With DFT (r2SCAN), we obtain for MgCrTe2 in No. 164 a ΔH_f of -0.6 eV/atom.
Calculations on YMg3Al5C6 in No. 8 with r²SCANh yield a ΔH_f of -0.2 eV/atom.
Calculations on Ca2GeO4 in Pnma with DFT (r2SCAN) yield a ΔH_f of -2.8 eV/atom.
Calculations on Ca2Al3O6 in P63mc with hybrid DFT (HSE06) yield a ΔH_f of -3.0 eV/atom.
With r²SCAN+rVV10, we obtain for RaGe2Te5 in No. 227 a ΔH_f of -0.5 eV/atom.
With DFT (r2SCAN), we obtain for LiBe2AlS4 in No. 82 a ΔH_f of -1.3 eV/atom.
Calculations on ternary skutterudite Ge3Ir2Se3 with DFT (r2SCAN) yield a ΔH_f of -0.5 eV/atom.
Calculations on PdGa2 in No. 225 with DFT (r2SCAN) yield a ΔH_f of -0.4 eV/atom.